Calculated properties

Crystal & Space group & Method & Remark & Formation energy per atom [eV per atom] \\
\hline
LuTaN2O & Ima2 & r2SCAN meta-GGA & - & -2.2 \\
Cu1 In2 Pd1 & #225 & MACE-MPA-0 (machine-learned potential) & - & -0.2 \\
Sc3 Se2 Te2 & #12 & HSE06 hybrid DFT & - & -1.7 \\
MgMnNi4Au2N2 & I4/mmm & r2SCAN meta-GGA & not the ground state & -0.3 \\
Ca2 Pd1 Rh3 & #166 & vdW-DF-cx & doubtful: it includes the strain energy of another functional's geometry & -0.4 \\
Al2 Hf3 In3 & #189 & vdW-DF3-opt2 & - & -0.2 \\
In3AlTe6 & R3 & DFT-LDA & - & -0.3 \\
Sb1 Sc2 Se1 & #123 & TPSS & - & -1.3 \\
Cd5S2Te3 & Imm2 & PET-MAD-S 1.6 (machine-learned potential) & - & -0.7 \\
Zn2PCl2 & C2/m & WC & - & -0.7 \\
Mo1 Ru1 V6 & #123 & PET-OMAD-S (machine-learned potential) & - & -0.2 \\
GaAlP2 & P21/m & DFT (PBEsol) & - & -0.3 \\